## dissociative electron attachment to gas-phase Co(CF₃)(CO)₃ producing Co(CO)₃⁻ and CF₃
B2GP-PLYP-D3(BJ)//ωB97X-D3(BJ) results
remark: not checked against measurements; the double hybrid and the other functionals disagree; a ground state's spin is unsure
thermochemical reaction threshold ΔE(0 K): -2.05 eV